First-principles data

formula, system, method, remark, result
amorphous indium gallium zinc oxide with an atomic ratio of In:Ga:Zn = 1:2:1, "O atom (bonded to 2 Ga and 1 Zn at 1.82 to 1.97 Å), defect-free, melt-quenched sample 5", r²SCAN with semicore states, "such values missed their lab check; a learned potential made the glass; the sign means little, as η is near 1", quadrupole coupling C_Q of ¹⁷O -5.39 MHz
non-crystalline In-Zn oxide of metal composition In:Zn = 5:1, "O atom (bonded to 4 In at 2.08 to 2.23 Å), defect-free, melt-quenched sample 4", r²SCAN with semicore states, such values missed their lab check; a learned potential made the glass, quadrupole coupling C_Q of ¹⁷O 2.80 MHz
amorphous In-Ga-Zn oxide (In:Ga:Zn = 2:3:1), "O atom (bonded to 1 In, 2 Ga and 1 Zn; 3.50 Å from the defect) at interstitial H (charge +1; as a hydroxyl; nearest metals Ga at 2.5 Å, In at 2.7 Å, In at 2.9 Å, Zn at 3.1 Å and Ga at 3.1 Å)", LAK on r²SCAN geometries, such values missed their lab check; a learned potential made the glass, quadrupole coupling C_Q of ¹⁷O -3.03 MHz
amorphous indium gallium zinc oxide with an atomic ratio of In:Ga:Zn = 2:1:3, "O atom (bonded to 1 In and 3 Zn; to 1 In and 2 Zn without the defect; 3.65 Å from the defect) at interstitial H (charge -1; as a hydroxyl; nearest metals Zn at 2.5 Å, In at 2.5 Å, Zn at 2.5 Å, Zn at 2.6 Å and In at 2.7 Å)", HSE06 on r²SCAN geometries, "such values missed their lab check; a learned potential made the glass; it may ionize in a larger cell; metals trap two of the electrons, and in HSE06 such forms are almost never as stable as charge +1", quadrupole coupling C_Q of ¹⁷O -3.34 MHz
non-crystalline In-Zn oxide of metal composition In:Zn = 2:1, "O atom (bonded to 2 In and 2 Zn; 3.06 Å from the defect) at interstitial H (charge -1; as H on metal; nearest metals Zn at 1.6 Å, Zn at 2.2 Å, Zn at 2.7 Å, In at 2.8 Å and Zn at 3.0 Å)", LAK on r²SCAN geometries, such values missed their lab check; a learned potential made the glass; usually not the lowest form at this charge; includes a lasting rearrangement of the glass, quadrupole coupling C_Q of ¹⁷O 2.59 MHz
amorphous indium gallium zinc oxide with an atomic ratio of In:Ga:Zn = 1:4:1, "O atom (bonded to 2 Ga and 1 Zn; 3.84 Å from the defect) at an O vacancy holding one H (charge +1; as H on metal; the missing O was bonded to 1 In and 2 Ga; nearest metals Ga at 1.8 Å, Ga at 1.9 Å, In at 2.4 Å, Ga at 3.2 Å and Ga at 3.5 Å)", LAK on r²SCAN geometries, such values missed their lab check; a learned potential made the glass, quadrupole coupling C_Q of ¹⁷O 4.87 MHz
non-crystalline In-Zn oxide of metal composition In:Zn = 1:3, "O atom (bonded to 1 In and 4 Zn; 3.26 Å from the defect) at an O vacancy (charge 0; the missing O was bonded to 1 In and 3 Zn; nearest metals In at 1.7 Å, Zn at 1.8 Å, Zn at 2.1 Å, Zn at 2.5 Å and In at 3.3 Å)", LAK on r²SCAN geometries, such values missed their lab check; a learned potential made the glass; it may ionize in a larger cell, quadrupole coupling C_Q of ¹⁷O 2.80 MHz
amorphous indium gallium zinc oxide with an atomic ratio of In:Ga:Zn = 2:1:2, "O atom (bonded to 1 In and 2 Ga; 2.73 Å from the defect) at an O vacancy (charge +2; the missing O was bonded to 2 In, 1 Ga and 1 Zn; nearest metals Zn at 2.0 Å, Ga at 2.5 Å, In at 2.6 Å, In at 2.7 Å and Ga at 2.8 Å)", HSE06 on r²SCAN geometries, such values missed their lab check; a learned potential made the glass, quadrupole coupling C_Q of ¹⁷O 5.38 MHz
amorphous indium gallium zinc oxide with an atomic ratio of In:Ga:Zn = 3:2:1, "O atom (bonded to 3 In and 1 Zn; 3.02 Å from the defect) at an O vacancy (charge +2; the missing O was bonded to 1 In and 2 Ga; nearest metals Ga at 1.9 Å, Ga at 2.1 Å, In at 2.1 Å, In at 3.3 Å and Ga at 3.5 Å)", HSE06 on r²SCAN geometries, such values missed their lab check; a learned potential made the glass; includes a lasting rearrangement of the glass, quadrupole coupling C_Q of ¹⁷O 3.58 MHz
amorphous InGaZnO₄, "O atom (bonded to 2 In, 1 Ga and 1 Zn; 2.87 Å from the defect) at an O vacancy with one H 2.4 Å away (charge -1; as H on metal; the missing O was bonded to 3 In and 1 Ga; the metals nearest to the vacant site are Ga at 1.4 Å, In at 1.9 Å, In at 2.1 Å, In at 2.5 Å and Ga at 3.4 Å)", HSE06 on r²SCAN geometries, "such values missed their lab check; a learned potential made the glass; it may ionize in a larger cell; metals trap two of the electrons, and in HSE06 such forms are almost never as stable as charge +1; the sign means little, as η is near 1", quadrupole coupling C_Q of ¹⁷O 2.22 MHz
amorphous In₂O₃, "O atom (bonded to 4 In; 3.03 Å from the defect) at an O vacancy holding one H (charge -1; as H on metal; the missing O was bonded to 4 In; nearest metals In at 1.9 Å, In at 2.2 Å, In at 2.4 Å, In at 2.4 Å and In at 3.4 Å)", LAK on r²SCAN geometries, "such values missed their lab check; a learned potential made the glass; it may ionize in a larger cell; metals trap two of the electrons, and in HSE06 such forms are almost never as stable as charge +1; includes a lasting rearrangement of the glass", quadrupole coupling C_Q of ¹⁷O -1.63 MHz
non-crystalline In-Ga oxide of metal composition In:Ga = 1:2, "O atom (bonded to 2 In and 1 Ga at 1.84 to 2.16 Å), defect-free, melt-quenched sample 7", LAK on r²SCAN geometries, such values missed their lab check; a learned potential made the glass, quadrupole coupling C_Q of ¹⁷O 5.35 MHz
amorphous Ga-Zn oxide (Ga:Zn = 1:2), "O atom (bonded to 4 Zn at 1.87 to 2.16 Å), defect-free, quenched sample 4", LAK on r²SCAN geometries, such values missed their lab check; a learned potential made the glass, quadrupole coupling C_Q of ¹⁷O 1.85 MHz
amorphous indium gallium zinc oxide with an atomic ratio of In:Ga:Zn = 2:2:1, "O atom (of a hydroxyl; neighbours In at 2.17 Å (which has 5 O), In at 2.28 Å (6 O); H at 0.970 Å; 0.97 Å from the defect) at interstitial H (charge -1; as a hydroxyl; nearest metals In at 2.6 Å, Ga at 2.7 Å, In at 2.8 Å, Ga at 2.8 Å and In at 2.8 Å)", LAK on r²SCAN geometries, "such values missed their lab check; a learned potential made the glass; metals trap two of the electrons, and in HSE06 such forms are almost never as stable as charge +1; includes a lasting rearrangement of the glass; the sign means little, as η is near 1", quadrupole coupling C_Q of ¹⁷O -6.92 MHz; field-gradient asymmetry η 0.81
amorphous Ga₂O₃, "O atom (bonded to 3 Ga at 1.86 to 1.90 Å), defect-free, melt-quenched sample 5", r²SCAN with semicore states, such values missed their lab check; a learned potential made the glass, quadrupole coupling C_Q of ¹⁷O 6.85 MHz
non-crystalline In-Ga oxide of metal composition In:Ga = 2:1, "O atom (bonded to 2 In and 1 Ga; 3.19 Å from the defect) at interstitial H (charge -1; as a hydroxyl; nearest metals Ga at 2.4 Å, In at 2.5 Å, In at 2.6 Å, In at 2.6 Å and In at 2.9 Å)", DFT (r2SCAN), "such values missed their lab check; a learned potential made the glass; it may ionize in a larger cell; metals trap two of the electrons, and in HSE06 such forms are almost never as stable as charge +1", quadrupole coupling C_Q of ¹⁷O 4.82 MHz; field-gradient asymmetry η 0.38
non-crystalline In-Zn oxide of metal composition In:Zn = 1:2, "O atom (bonded to 1 In and 3 Zn; 2.65 Å from the defect) at an O vacancy with one H 2.9 Å away (charge -1; as H on metal; the missing O was bonded to 4 Zn; the metals nearest to the vacant site are Zn at 1.5 Å, Zn at 1.6 Å, Zn at 1.8 Å, Zn at 2.3 Å and Zn at 3.2 Å)", HSE06 on r²SCAN geometries, "such values missed their lab check; a learned potential made the glass; it may ionize in a larger cell; metals trap two of the electrons, and in HSE06 such forms are almost never as stable as charge +1", quadrupole coupling C_Q of ¹⁷O -2.62 MHz
amorphous indium gallium zinc oxide with an atomic ratio of In:Ga:Zn = 5:1:6, "O atom (bonded to 1 In, 1 Ga and 2 Zn at 1.88 to 2.29 Å), defect-free, melt-quenched sample 6", r²SCAN with semicore states, "such values missed their lab check; a learned potential made the glass; the sign means little, as η is near 1", quadrupole coupling C_Q of ¹⁷O -2.14 MHz
amorphous indium gallium zinc oxide with an atomic ratio of In:Ga:Zn = 2:1:1, "O atom (bonded to 1 In, 1 Ga and 1 Zn at 1.83 to 2.17 Å), defect-free, melt-quenched sample 8", r²SCAN with semicore states, such values missed their lab check; a learned potential made the glass, quadrupole coupling C_Q of ¹⁷O 2.25 MHz
non-crystalline Ga-Zn oxide of metal composition Ga:Zn = 2:1, "O atom (bonded to 2 Ga and 1 Zn; 2.98 Å from the defect) at an O vacancy (charge +2; the missing O was bonded to 2 Ga and 1 Zn; nearest metals Zn at 2.4 Å, Ga at 2.5 Å, Ga at 2.8 Å, Ga at 2.9 Å and Zn at 3.3 Å)", DFT (r2SCAN), such values missed their lab check; a learned potential made the glass, quadrupole coupling C_Q of ¹⁷O 4.37 MHz; field-gradient asymmetry η 0.77
non-crystalline Ga-Zn oxide of metal composition Ga:Zn = 5:1, "O atom (bonded to 2 Ga and 1 Zn; 2.38 Å from the defect) at an O vacancy holding one H (charge -1; as H on metal; the missing O was bonded to 2 Ga and 2 Zn; nearest metals Zn at 1.6 Å, Ga at 1.8 Å, Ga at 2.1 Å, Zn at 2.2 Å and Ga at 3.2 Å)", LAK on r²SCAN geometries, such values missed their lab check; a learned potential made the glass; metals trap two of the electrons, quadrupole coupling C_Q of ¹⁷O 5.37 MHz
non-crystalline In-Ga oxide of metal composition In:Ga = 1:5, "O atom (bonded to 2 In and 1 Ga; to 1 In and 2 Ga without the defect; 2.96 Å from the defect) at an O vacancy holding one H (charge +1; as H on metal; the missing O was bonded to 3 Ga; nearest metals Ga at 1.5 Å, Ga at 1.9 Å, Ga at 3.4 Å, Ga at 3.6 Å and Ga at 3.6 Å)", DFT (r2SCAN), "such values missed their lab check; a learned potential made the glass; includes a lasting rearrangement of the glass; the sign means little, as η is near 1", quadrupole coupling C_Q of ¹⁷O -3.69 MHz; field-gradient asymmetry η 0.98
amorphous indium gallium zinc oxide with an atomic ratio of In:Ga:Zn = 10:1:1, "O atom (bonded to 4 In; 3.48 Å from the defect) at an O vacancy holding one H (charge +1; as H on metal; the missing O was bonded to 2 In and 1 Ga; nearest metals In at 1.8 Å, In at 2.2 Å, Ga at 2.8 Å, In at 3.2 Å and In at 3.6 Å)", HSE06 on r²SCAN geometries, "such values missed their lab check; a learned potential made the glass; the sign means little, as η is near 1", quadrupole coupling C_Q of ¹⁷O -0.91 MHz
amorphous In-Ga-Zn oxide (In:Ga:Zn = 3:1:2), "O atom (bonded to 1 Ga and 2 Zn; 2.83 Å from the defect) at interstitial H (charge +1; as a hydroxyl; nearest metals Zn at 2.4 Å, In at 2.5 Å, Zn at 2.7 Å, In at 2.8 Å and Ga at 2.8 Å)", DFT (r2SCAN), such values missed their lab check; a learned potential made the glass, quadrupole coupling C_Q of ¹⁷O 4.58 MHz; field-gradient asymmetry η 0.10